DFT results

At the r²SCAN+rVV10 level, a shorted capacitor of tetragonal (P4mm) BaTiO3 (001) on SrO-ended SrRuO3(001) and under Al(001) (17 cation planes thick, ending in TiO2, cubic perovskite SrRuO3 and fcc Al strained to fit the film, abrupt single-domain model, polarized away from the top interface, planes counted from the interface that the polarization points away from) (remark: not checked against measurements; an electrode reconstructed) shows a N(E_F) in cation plane 7 of 0.11 per eV per cation, a N(E_F) in cation plane 8 of 0.0010 per eV per cation, a N(E_F) in cation plane 9 of 0.049 per eV per cation, a N(E_F) in cation plane 10 of 0.00047 per eV per cation, a N(E_F) in cation plane 11 of 0.022 per eV per cation and a N(E_F) in cation plane 12 of 0.00021 per eV per cation. At the r²SCAN+rVV10 level, a short-circuited IrO2(100)/Hf0.5Zr0.5O2(001)/IrO2(100) capacitor with a polar Pca2_1 film and O-terminated electrodes (8 cation planes thick, ordered alloy, rutile IrO2 strained to fit the film, abrupt single-domain model, polarization counted from cubic fluorite, with 1 O removed for each outermost cation at its top interface, polarized away from the top interface, planes counted from the interface that the polarization points away from) (remark: not checked against measurements; an electrode reconstructed) shows a N(E_F) in cation plane 7 of 0.0026 per eV per cation and a N(E_F) in cation plane 8 of 0.043 per eV per cation. At the r²SCAN+rVV10 level, a short-circuited TiN(111)/HfO2(001)/TiN(111) capacitor with a polar Pca2_1 film and Ti-terminated electrodes (8 cation planes thick, rock-salt TiN strained to fit the film, abrupt single-domain model, polarization counted from cubic fluorite, with 1 O removed for each outermost cation at its top interface, polarized toward the top interface, planes counted from the interface that the polarization points away from) (remark: not checked against measurements) shows a N(E_F) in cation plane 7 of 0.13 per eV per cation and a N(E_F) in cation plane 8 of 0.62 per eV per cation. According to r²SCAN+rVV10, a short-circuited Pt(111)/Hf0.5Zr0.5O2(111)/Pt(111) capacitor with the film in the ferroelectric Pca2_1 phase (8 cation planes thick, ordered alloy, fcc Pt strained to fit the film, abrupt single-domain model, polarization counted from cubic fluorite, planes counted from the interface that the polarization points away from) (remark: not checked against measurements; an electrode reconstructed) has a N(E_F) in cation plane 7 of 0.0023 per eV per cation and a N(E_F) in cation plane 8 of 0.038 per eV per cation.